First-principles data

| Crystal | Case | Theory | Remark | 0 K thermochemical limit for the reaction [eV] |
|---|---|---|---|---|
| gas-phase ion-pair formation e⁻ + GaMe3(py) → GaMe2(py)⁺ + CH3⁻ + e⁻ | py: pyridine | r²SCAN-D4//ωB97X-D3(BJ) | not checked against measurements | 7.78 |
| gas-phase dissociative ionization e⁻ + Si(NMe2)(OMe)2 → Si(OMe)2 + NMe2⁺ (rearranged) + 2 e⁻ | - | ωB97M-V//ωB97X-D3(BJ) | not checked against measurements | 7.52 |
| gas-phase dissociative ionization e⁻ + SbCl3(SMe2) → SbCl2(SMe2)⁺ + Cl + 2 e⁻ | - | CCSD(T)//ωB97X-D3(BJ) | not checked against measurements | 9.74 |
| gas-phase dissociative ionization e⁻ + VH(NHMe)3 → V(NHMe)3⁺ + H + 2 e⁻ | - | r²SCAN-D4//ωB97X-D3(BJ) | not checked against measurements | 8.42 |
| gas-phase ion-pair formation e⁻ + HfBr(NMe2)2 → HfBr(NMe2)⁻ + NMe2⁺ (rearranged) + e⁻ | - | ωB97M-V//ωB97X-D3(BJ) | not checked against measurements | 8.94 |
| gas-phase ion-pair formation e⁻ + TeH(OtBu) → TeH⁻ + OtBu⁺ (rearranged) + e⁻ | - | CCSD(T)//ωB97X-D3(BJ) | not checked against measurements | 6.09 |
| gas-phase dissociative ionization e⁻ + BCl2(hmds) → BCl(hmds)⁺ + Cl + 2 e⁻ | hmds: bis(trimethylsilyl)amido | PBE0-D3(BJ)//ωB97X-D3(BJ) | not checked against measurements | 10.26 |
| the gas-phase dissociative ionization e⁻ + Pt(NH2)(acac) → Pt(acac) + NH2⁺ + 2 e⁻ | acac: acetylacetonato | r²SCAN-D4//ωB97X-D3(BJ) | not checked against measurements | 14.84 |
| gas-phase dissociative ionization e⁻ + IrCp(NCMe) → IrCp⁺ + MeCN + 2 e⁻ | NCMe: acetonitrile | B2GP-PLYP-D3(BJ)//ωB97X-D3(BJ) | not checked against measurements | 9.61 |
| the gas-phase ion-pair formation e⁻ + AlMe(NiPr2) → Al(NiPr2)⁺ + CH3⁻ + e⁻ | - | CCSD(T)//ωB97X-D3(BJ) | not checked against measurements | 9.07 |
| gas-phase ion-pair formation e⁻ + MoCp(OMe) → MoCp⁺ + OCH3⁻ + e⁻ | - | CCSD(T)//ωB97X-D3(BJ) | not checked against measurements | 9.32 |
| gas-phase ion-pair formation e⁻ + NiCl2(NCMe) → NiCl(NCMe)⁺ + Cl⁻ + e⁻ | NCMe: acetonitrile | CCSD(T)//ωB97X-D3(BJ) | not checked against measurements | 7.23 |